Calculated properties

Q: What does r2SCAN+rVV10 give for (C4H10N2)(C6H6O2) in No. 2?
A: The average Bader volume of C is 9.1 Å3, the average Bader volume of H is 5.5 Å3, the average Bader volume of O is 15.7 Å3 and the average Bader volume of N is 11.3 Å3.

Task: estimate the DFT-r2SCAN result for MgRuBi in No. 129.
Answer: average Bader volume of Mg 6.6 Å3, average Bader volume of Ru 22.5 Å3 and average Bader volume of Bi 33.3 Å3

Task: estimate the DFT-r2SCAN result for SrEuMgWO6 in No. 216.
Answer: average Bader volume of Sr 15.9 Å3, average Bader volume of Eu 17.2 Å3, average Bader volume of Mg 4.3 Å3, average Bader volume of W 8.3 Å3 and average Bader volume of O 12.9 Å3

Task: estimate the DFT-r2SCAN result for SrGeS2 in No. 6.
Answer: average Bader volume of Sr 18.0 Å3, average Bader volume of Ge 19.6 Å3 and average Bader volume of S 28.2 Å3

Q: What does DFT-r2SCAN give for ZrNi6Sn in No. 123?
A: The average Bader volume of Zr is 11.9 Å3, the average Bader volume of Ni is 12.4 Å3 and the average Bader volume of Sn is 14.9 Å3.

Task: estimate the DFT-r2SCAN result for Zn2Ga4Al in No. 166.
Answer: average Bader volume of Zn 16.5 Å3, average Bader volume of Ga 17.9 Å3 and average Bader volume of Al 14.4 Å3

Task: estimate the DFT-r2SCAN result for La2Pt6GaB in No. 107.
Answer: average Bader volume of La 19.4 Å3, average Bader volume of Pt 20.9 Å3, average Bader volume of Ga 11.3 Å3 and average Bader volume of B 7.5 Å3

Q: What does DFT-r2SCAN give for Ca4P6O19 in P-1?
A: The average Bader volume of Ca is 12.1 Å3, the average Bader volume of P is 2.8 Å3 and the average Bader volume of O is 16.0 Å3.

Q: What does DFT-r2SCAN give for ZrFe2GeC in No. 63?
A: The average Bader volume of Zr is 13.2 Å3, the average Bader volume of Fe is 11.6 Å3, the average Bader volume of Ge is 16.8 Å3 and the average Bader volume of C is 12.6 Å3.

Q: What does r2SCAN+U+rVV10 give for MnInBr3 in No. 62?
A: The average Bader volume of Mn is 12.3 Å3, the average Bader volume of In is 28.9 Å3 and the average Bader volume of Br is 33.4 Å3.

Task: estimate the DFT-r2SCAN result for Ti4V2In5 in No. 10.
Answer: average Bader volume of Ti 13.0 Å3, average Bader volume of V 16.1 Å3 and average Bader volume of In 24.6 Å3

Task: estimate the DFT-r2SCAN result for ScFeCo2 in No. 166.
Answer: average Bader volume of Sc 10.9 Å3, average Bader volume of Fe 13.7 Å3 and average Bader volume of Co 14.9 Å3

Task: estimate the DFT-r2SCAN result for V8MoRu2 in No. 12.
Answer: average Bader volume of V 11.4 Å3, average Bader volume of Mo 18.0 Å3 and average Bader volume of Ru 19.0 Å3

Task: estimate the DFT-r2SCAN result for FeRu3Al4 in No. 139.
Answer: average Bader volume of Fe 14.9 Å3, average Bader volume of Ru 23.0 Å3 and average Bader volume of Al 5.4 Å3

Task: estimate the DFT-r2SCAN result for BaPd2Ge in No. 63.
Answer: average Bader volume of Ba 28.3 Å3, average Bader volume of Pd 23.6 Å3 and average Bader volume of Ge 18.6 Å3

Task: estimate the DFT-r2SCAN result for LaInTeO6 in No. 149.
Answer: average Bader volume of La 19.6 Å3, average Bader volume of In 11.8 Å3, average Bader volume of Te 8.5 Å3 and average Bader volume of O 15.0 Å3